Simulation summary

Within DFT-r2SCAN, the Ga$_2$MgY$_2$(100) surface (P4/mbm) (7.3 Å film) is found to have a work function Φ of 3.23 eV. Neutral antisite Ti on the Rh sublattice (TiRh) in GeRh$_4$TiZn$_2$ (P4/mmm) (32-atom cell, from the pure elements) was studied in r²SCAN+D3(BJ), where its E$_f$ equals 1.60 eV. Within BEEF-vdW, Sc$_2$Zn$_2$Zr$_3$ (R3m) (remark: doubtful: it includes the strain energy of another functional's geometry) is found to have a ΔE$_f$ of -0.15 eV per atom. Cu3Al (P63/mmc) was studied in DFT-r2SCAN, where its cell parameter a equals 5.155 Å, its cell parameter along the c axis equals 4.190 Å, its mass per unit volume equals 7.494 g/cc, its average nearest-neighbor distance equals 2.563 Å and its shortest interatomic distance equals 2.559 Å. the AgPt$_5$(010) surface (Cmmm) (11.8 Å film) was studied in DFT-HSE06, where its near-Fermi-level density of states (DOS, window half-width ≈ 0.2 eV) equals 0.681 states/eV per atom. Within SevenNet-0 (machine-learned potential), neutral antisite Pd on the Au sublattice (PdAu) (next to 5 Au and 5 Zr) in Au$_3$PdZr$_2$ (P4mm) (24-atom cell, from the pure elements) is found to have an E$_f$ of -0.27 eV. A neutral H interstitial in Cs3Ag3P2 (R-3m) (32-atom cell) was studied in DFT-PBEsol, where its calculated largest eigenvalue gap in the neighborhood of the Fermi level equals 1.331 eV and its calculated HOMO-LUMO gap equals 0.000 eV. Within Stillinger-Weber (force field), Cd$_5$SSe$_3$Te$_2$Zn (Pm) is found to have a Hill shear modulus of 28.01 GPa, an E$_{VRH}$ of 71.45 GPa, a maximum zone-centre phonon frequency ω$_{max}$ of the modelled cell of 358.4 1/cm, an enthalpy of mixing ΔH$_{mix}$ from the Pm end members ZnCd$_5$Se$_3$Te$_3$ and ZnCd$_5$Se$_3$S$_3$ of 1.412 meV atom⁻¹, a Poisson's ratio ν$_H$ in the Hill approximation of 0.276 and a polycrystalline longitudinal sound velocity of 4.004 km/s. Within DFT-r2SCAN, B$_2$CaO$_6$Y (R-3) is found to have a cell parameter a of 5.017 Å and a cell parameter along the c axis of 16.95 Å. A (001) film of Cu2Al (about 8 Å thick ({0001} on the underlying hexagonal axes)) was studied in DFT-r2SCAN, where its near-Fermi-level density of states (DOS, window half-width ≈ 0.2 eV) equals 0.359 states/eV per atom. Neutral C at an interstitial site (C$_\text{i}$) in Ni$_2$Si$_2$Ti (I4/mmm) (25-atom cell) was studied in r²SCAN+rVV10, where its near-Fermi-level density of states (DOS, window half-width ≈ 0.4 eV) equals 0.563 states/eV per atom. Sb substituting for Zn in Sr2ZnO2I2 (C2/m) (1 in 6) was studied in DFT-PBEsol, where its M$_{tot}$ per cell equals 1 μ_B and its maximum site-projected spin moment equals 0.154 μ_B.